DFT results

[DFT (r2SCAN)] As2CsK2Rb3 in No. 156: length of lattice vector a = 5.904 angstrom, lattice constant c = 11.06 angstrom
[DFT-PBEsol] Sb2SnTi6 in No. 189, (10-10) slab, film thickness 18.6 Å: γ_surf = 1.7 J m-2
[r2SCAN+rVV10] Al3GaN3Sb in No. 156, freestanding sheet, 1 ML (remark: doubtful): cleaving energy = 0.6 J m-2
[DFT (r2SCAN)] Sr2Pd2Ga, (100) film, about 10 Å thick (on the ordered crystal's own axes), with Eu for the outermost Sr: vacuum work function = 2.8 eV
[CHGNet 0.3.0 (machine-learned potential)] As2Co2CuO8 in No. 2: incompressibility = 51 GPa
[r2SCAN-L] Pt7Sc3Si4 in No. 2, V_{Pt}^0 (next to 5 Pt, 4 Sc and 3 Si), 28-site supercell, all Δμ = 0 relative to the elemental phases (remark: doubtful: it includes the strain energy of another functional's geometry): defect formation enthalpy ΔHf = 1.8 eV
[DFT-PBEsol] Mo4NiCuAl10 in Pmmm, Zn substituting for Al (next to 6 Al, 2 Cu and 4 Mo), 1 in 20: average DOS within approximately ±0.4 eV of the Fermi level = 0.495 states/eV per atom, spin polarization around the Fermi energy = -10.77 %, total spin magnetic moment of the cell = 0.931 μB, highest spin magnetic moment among all atomic sites = 0.276 μB
[DFT (r2SCAN)] C7Nb2Si3Ti2 in No. 8, Mo_{Nb} (site 2 of 2), 1/6 substitution: length of lattice vector a = 5.583 angstrom, b-axis lattice constant = 3.223 angstrom, lattice constant c = 19.05 angstrom, ⟨dNN⟩ (dopant site, 4-fold coordination) = 2.036 angstrom, lattice volume change on a per-atom basis = -0.597 %
[TM] Au2Ba3Ge4, slab cut parallel to the (001) plane, slab thickness of about 9 Å, indexed in the ordered cell, Ba atoms nearest the surface replaced with Sr: average DOS within approximately ±0.2 eV of the Fermi level = 0.704 states/eV per atom
[r2SCAN+rVV10] SSe3W2 in No. 156, V_{W}^0 (site 1 of 4), 48-site supercell, all Δμ = 0 relative to the elemental phases: defect formation enthalpy ΔHf = 5.0 eV
[r2SCAN+D3(BJ)] Nb2WReSe8 in Pmm2 (remark: doubtful): average DOS within approximately ±0.4 eV of the Fermi level = 0.362 states/eV per atom, spin polarization around the Fermi energy = -19.39 %
[BLYP] Hf3Pt2Sc in No. 26, (010) slab, film thickness 8.1 Å: calculated VBM–CBM gap = 0.0 eV
[DFT-PBEsol] PZT 50/50 in No. 160, Au_{Pb} (site 2 of 2), 1/8 substitution: substitutional energy = 4.1 eV
[SCAN+rVV10] Hg2MgTe6Zn3 in No. 156, Cd_{Hg} (site 2 of 2), 1/8 substitution: calculated largest energy gap near the Fermi level = 0.467 eV, calculated energy of the lowest unoccupied state relative to the highest occupied state = 0.467 eV
[DFT (LDA)] IrO2 in P42/mnm, Se substituting for Ir, 25% Se: average DOS within approximately ±0.4 eV of the Fermi level = 0.458 states/eV per atom
[GAM] AlAuCaSr in No. 38: average DOS within approximately ±0.2 eV of the Fermi level = 0.781 states/eV per atom, mean Fermi speed = 4.616 10⁵ m/s
[DFT (r2SCAN)] Ag4AsIn2SbSe8 in No. 8: V/N = 28 Å³ per atom
[SCAN+rVV10] NbS4W in No. 10: average DOS within approximately ±0.4 eV of the Fermi level = 0.448 states/eV per atom
[DFT (r2SCAN)] As4Ga5In3P4 in No. 8: formation energy = -0.4 eV atom⁻¹
[r2SCAN+D3(BJ)-ATM] Ba2Pt3ZnSi4 in P-4m2, neutral B interstitial, 30-atom cell: average DOS within approximately ±0.4 eV of the Fermi level = 0.406 states/eV per atom
[SevenNet-l3i5 (machine-learned potential)] HfTa2MoC3 in R3m, (11-20) surface, 7.8 Å film: γ_surf = 2.7 J m-2
[vdW-DF2] CaSc2O4 in I41/amd, Se substituting for O, 1 in 16 (remark: doubtful: it includes the strain energy of another functional's geometry): substitutional energy = 4.5 eV
[hybrid DFT (HSE06)] Pb3SSeTe in P3m1: calculated largest energy gap near the Fermi level = 0.944 eV, calculated energy of the lowest unoccupied state relative to the highest occupied state = 0.944 eV
[AM05] MgHg2ZnS4 in R3m, (11-20) surface, 10.1 Å film: ionisation energy = 5.7 eV
[DFT-PBEsol] YCo4Sn6 in I-42m: formation energy = -0.3 eV atom⁻¹
[PET-OMat-S (machine-learned potential)] NbO6Pb2Ti in No. 123, Sn_{Pb}, 1/8 substitution: substitutional energy = 0.3 eV
[HSE12] Ge3Si in No. 148, As_{Si}, 1/16 substitution: average DOS within approximately ±0.4 eV of the Fermi level = 0.128 states/eV per atom
[EAM (force field)] AgAlCo2 in No. 156: incompressibility = 130 GPa
[hybrid DFT (HSE06)] Ba4GeP in No. 123 (remark: doubtful: the average over energy may be far from the value at the Fermi level itself, and can even change the other way): average DOS within approximately ±0.4 eV of the Fermi level = 0.462 states/eV per atom
[DFT-PBEsol] Au16Fe2Ti9 in No. 139, two dopants in close proximity: average DOS within approximately ±0.4 eV of the Fermi level = 0.585 states/eV per atom, spin polarization around the Fermi energy = -17.20 %, total spin magnetic moment of the cell = 1.126 μB, highest spin magnetic moment among all atomic sites = 1.314 μB, energy of the pair relative to the two isolated defects = 0.520 eV
[DFT (r2SCAN)] I3InMn, slab cut parallel to the (110) plane, slab thickness of about 8 Å, indexed in the ordered cell, I atoms nearest the surface replaced with Cl: ionisation energy = 6.0 eV
[PET-OMat-S (machine-learned potential)] Au4Cu5Ni in No. 123: V/N = 14 Å³ per atom